First-principles data

- vacant O site near the interface between SiO2 and relaxed Si0.25Ge0.75(001), 0.0 Å into the amorphous SiO2 from interface 1, at a site bonded to 2 Si: r2SCAN (remark: one site in one model; shallow levels aren't counted) stable charge across the gap of Si0.25Ge0.75 0.00 e